## Mg3CdS4 (space group P-43m)
r2SCAN meta-GGA results
computed energy gap: 3.29 eV

## SrLaAg2As2 (space group P-3m1, #164), on the lattice of SrLaAg2Sb2
PET-MAD-S 1.6 (machine-learned potential) results
wavenumber of the lowest-lying optical phonon at the Brillouin zone centre (negative if imaginary): 54.60 cm-1